DFT results

Task: estimate the r2SCAN result for Se substituting for Sb in In4As3Sb (P1) (1 in 4) (remark: doubtful).
Answer: substitution energy -0.37 eV

Q: What does r2SCAN+D3(BJ) give for TaNb2Mo2Si10 (Fmmm)?
A: The density of electronic states g(E) within roughly 0.4 eV on either side of the Fermi level is 0.265 states/eV per atom.

Q: What does HISS give for neutral antisite Pd on the Mg sublattice (Pd_Mg) in MgTi2Pd4Zn (R-3m) (32-site supercell)?
A: The density of electronic states g(E) within roughly 0.4 eV on either side of the Fermi level is 0.577 states/eV per atom.

Task: estimate the MACE-MPA-0 (machine-learned potential) result for the (001) Si3C surface (Cmcm) (5.0 Å thick).
Answer: surface energy per unit area 1.28 J/m2

Task: estimate the LAK result for a substitutional Ge impurity at the Si site (Ge_Si) (site 1 of 3) in Sr2Pt3GaSi4 (C222) (substitution level 1/12) (remark: doubtful: it includes the strain energy of another functional's geometry).
Answer: substitution energy 0.31 eV

Task: estimate the HISS result for the (010) In3Al2P4As surface (Imm2) (6.1 Å thick).
Answer: calculated E_g (direct) 1.582 eV

Task: estimate the rVV10 result for C2N2H5Cl (Cmc21) (remark: doubtful).
Answer: reciprocal of the direction-averaged inverse hole effective mass 5.444 m_0

Q: What does PBEsol give for the (100) Zn5S4Te surface (I-4) (17.4 Å thick)?
A: The surface energy per unit area is 0.92 J/m2.